Co3Pd (C2/m), -0.75% biaxial strain parallel to (001) by GGA-PBEsol -> density of states within about 0.2 eV of the Fermi level 1.008 states/eV per atom, spin polarisation near the Fermi level -72.29 %, largest spin moment on one atom 1.725 μB